Computed values

Ba2AgLiTe2F2 (space group P-4m2), +6.75% shear strain between [001] and [100] by GLLB-SC -> calculated band gap 3.48 eV
C₉H₅N (space group #2), (001)-plane biaxial strain: +1.5%, cell clamped out of plane by HSE06+D3(BJ) (remark: doubtful: a control may not isolate what it is meant to, or may not be quite as described) -> calculated band gap 3.88 eV
PbCd₂HgSe₄ (space group #5) by HSE06 -> calculated band gap 1.49 eV
Ti₃Re₄Si (space group #47) by r2SCAN -> calculated band gap 0.00 eV
Mg₂ZrMnN₄ (space group #10) by HSE06 -> calculated band gap 0.73 eV
FeB-type TiSi, under +6.75% shear between [001] and [010] by AM05 -> calculated band gap 0.00 eV; vs measured: unstrained TiSi (Pnma): band gap = 0 eV (metallic, no gap)
chalcopyrite CuGaS2 (space group I-42d) by evGW@r²SCAN -> calculated band gap 2.09 eV; vs measured: band gap = 2.49 eV
K₂PbCl₄ (space group #12) by HSE06 -> calculated band gap 4.43 eV